Calculated properties

Calculations on CsPbBrCl2 perovskite (space group P4/mmm) with LDA (remark: doubtful: it includes the strain energy of another functional's geometry) yield an energy of mixing from CsPbBr3 and CsPbCl3 in the Pm-3m structure of 2.122 meV/atom.